Computed values

| compound | space group | system | method | remark | hole mass (harmonic mean over directions) [m_e] |
|---|---|---|---|---|---|
| TlYbO2 | R-3m | - | DFT (PBEsol) | doubtful | 0.535 |
| C9H5F3MoO3 | P1 | at 4 GPa | r2SCAN+D3(BJ)-ATM | doubtful | 5.954 |
| K2CuCl3 | I4/mmm | - | DFT (PBEsol) | - | 2.485 |
| AsOF | P21 | - | rev-vdW-DF2 | - | 1.868 |